formula  space group  case  experiment  method  remark  result
Ag2PdF4  P21/c  (010) surface, 4.4 Å film  -  PBEsol  -  electron affinity 5.2 eV
InCrGaF₆  C2  neutral fluorine vacancy defect (site 3 of 3), 27-atom simulation cell  -  HSE06  -  calculated widest gap in the density of states around EF 2.652 eV; calculated energy gap between occupied and unoccupied states 2.652 eV; total magnetization of the cell 11 Bohr magnetons; max. atomic spin moment ms 3.352 Bohr magnetons
HgGa₄Sb₄Te  R3m  -  -  PBEsol  -  ΔHf -0.1 eV/atom
KB₂TaO₆  Pmn2₁  phosphorus dopant on an oxygen site (site 2 of 4), on 1 of 24 sublattice sites  -  r2SCAN  -  total magnetization of the cell 1 Bohr magnetons; max. atomic spin moment ms 0.510 Bohr magnetons
CaAlB3O7  Cmme  neutral O vacancy (site 2 of 3), 48-atom cell, from the pure elements  -  PBEsol  -  E_f 6.5 eV
UOS  P4/nmm  Cl substituting for S, 1 in 8  -  PBEsol  -  unit-cell edge length a 3.755 angstrom; c 6.641 angstrom; ⟨d⟩ from the doped site to its 13 NNs 3.039 angstrom; change in average atomic volume 1.114 %
NdCoSb₂  P4/nmm  -  -  HSE06  -  electronic DOS in a window of about ±0.2 eV centered on the Fermi energy 1.027 states/eV per atom; spin polarisation in the vicinity of the Fermi level 78.63 %; max. atomic spin moment ms 3.374 Bohr magnetons
Ag8In3  C2/m  -  -  HISS  -  calculated band gap 0.0 eV
Ba₅ZnIn₂  -  film, in (010) orientation,, thickness ≈ 7 Å, indices referred to the ordered cell, Sr substituted for the outermost Ba  -  PBEsol  -  work function Φ 2.5 eV
Sn₃Ge₃Se₅Te  P3m1  neutral selenium self-interstitial, 36-atom supercell, referenced to the pure elements  -  PBEsol  -  E_f 1.6 eV
Ti₂TaNi₂Al₅(100) surface  P4/mbm  film 4.3 angstroms in thickness  -  HSE06  -  calculated band gap 0.0 eV
PbPo (lead polonide)  Fm-3m  (001) surface plane, film 9.9 angstroms in thickness  -  TASK  -  IP 4.4 eV
Mg₂La₂Sb₂O  I4/mmm  -  -  PBEsol  -  mean atomic volume 23 A^3/atom
Ga2O3  Pbcn  (010) surface, 7.5 Å film  -  TM  doubtful: it includes the strain energy of another functional's geometry  surface energy 1.8 J m-2
Pb₂HgO₂Cl₂  C2/m  -  -  revTPSS  doubtful: it includes the strain energy of another functional's geometry  ΔHf -1.0 eV/atom
ScZr₃O  Pm-3m  bismuth dopant on a scandium site, on 1 of 8 sublattice sites  -  r2SCAN  -  electronic DOS in a window of about ±0.4 eV centered on the Fermi energy 0.908 states/eV per atom
CsLaTe₂(11-20) surface  R3m  film 9.3 angstroms in thickness  -  HSE06  -  average nearest-neighbour interatomic distance 3.261 angstrom; geometric slab thickness excluding atomic radii 7.723 angstrom; minimum interatomic distance 3.054 angstrom
V2IrTe6  C2/m  -  -  PBEsol  -  electronic DOS in a window of about ±0.2 eV centered on the Fermi energy 0.620 states/eV per atom; spin polarisation in the vicinity of the Fermi level 44.58 %; max. atomic spin moment ms 1.492 Bohr magnetons
Zr₄BN₂  Cmcm  -  -  r2SCAN  -  unit-cell edge length a 3.325 angstrom; length of lattice vector b 10.74 angstrom; c 11.18 angstrom
C54 RuAl₂(001) surface  -  film 4.4 angstroms in thickness  -  PBEsol  -  work function Φ 4.6 eV
cotunnite lead dichloride(100) surface  Pnma  film 7.7 angstroms in thickness  -  r2SCAN  -  electron affinity 2.8 eV
Mg₃Hg₂ZnTe₆  P3m1  neutral magnesium vacancy defect (site 3 of 3), 36-atom simulation cell  -  PBEsol  doubtful  total magnetization of the cell 0.378 Bohr magnetons; max. atomic spin moment ms 0.067 Bohr magnetons
Pt₂CuGa  I4/mmm  -  -  LDA  -  electronic DOS in a window of about ±0.4 eV centered on the Fermi energy 0.260 states/eV per atom
ordered Hg₀.₁₂₅Zn₀.₈₇₅Se₀.₁₂₅Te₀.₈₇₅  Pm  -  -  HSE06  -  calculated widest gap in the density of states around EF 1.453 eV; calculated energy gap between occupied and unoccupied states 1.453 eV
Cu₂ZrSSeTe  P-1  neutral selenium on the copper site (next to 1 Cu, 2 S, 2 Se and 2 Zr), 24-atom simulation cell  -  r2SCANh  doubtful  total magnetization of the cell 0.500 Bohr magnetons; max. atomic spin moment ms 0.162 Bohr magnetons
MgSnO₂  Fmm2  neutral tin vacancy defect (site 2 of 2), 36-atom simulation cell  -  LDA  -  calculated widest gap in the density of states around EF 1.948 eV; calculated energy gap between occupied and unoccupied states 0.000 eV
ordered Sn₀.₂₅Ge₀.₅Si₀.₂₅O₂  P2/m  neutral silicon vacancy defect, 48-atom simulation cell  -  SCAN0  -  calculated energy gap between occupied and unoccupied states 3.290 eV; total magnetization of the cell 4 Bohr magnetons; max. atomic spin moment ms 0.728 Bohr magnetons
Mn₂IrRh₂PtGa₂  P-4m2  -  -  r2SCAN  -  electronic DOS in a window of about ±0.4 eV centered on the Fermi energy 0.221 states/eV per atom; spin polarisation in the vicinity of the Fermi level 46.88 %; max. atomic spin moment ms 3.858 Bohr magnetons
SnS (tin(II) sulfide)  P4/m  selenium dopant on a sulfur site (site 1 of 2), on 1 of 16 sublattice sites  undoped SnS (orthorhombic, Pnma): band gap 1.1 eV (approximate)  HSE12+SOC  -  calculated widest gap in the density of states around EF 0.944 eV; calculated energy gap between occupied and unoccupied states 0.944 eV
La₇Bi₂SbN₂  I4/mmm  neutral lanthanum vacancy defect (site 3 of 3), 24-atom simulation cell  -  PBEsol  -  electronic DOS in a window of about ±0.4 eV centered on the Fermi energy 0.708 states/eV per atom
Fe₂Ga₂S₅  P-3m1  ultrathin sheet, 2-layer stack  -  LDA  not the ground state  net magnetization 0.8 μ_B/atom
LaCo₂  P6/mmm  lutetium dopant on a lanthanum site, on 1 of 8 sublattice sites  -  r2SCAN+SOC  -  electronic DOS in a window of about ±0.4 eV centered on the Fermi energy 0.719 states/eV per atom; total magnetization of the cell 17.57 Bohr magnetons; max. atomic spin moment ms 1.403 Bohr magnetons; maximum absolute local orbital moment 0.054 Bohr magnetons